Computed values

crystal	symmetry	functional	heat of formation [eV per atom]
MgBe12C5N2	No. 166	r2SCAN	-0.51
CsFeMoO5	No. 4	HSE06	-1.96
Ca2TaTe4	No. 10	r2SCAN	-1.23
HfInPo	No. 129	r²SCAN+rVV10	-0.21
Pd2CoSb	Fm-3m	PBEsol	-0.07
rhombohedral BiAlO3	No. 161	optB86b-vdW	-2.27
corundum-type Mg4Ta2O9	No. 165	r2SCAN	-3.10
VCrMn4Ge2C2	No. 38	r2SCAN	-0.15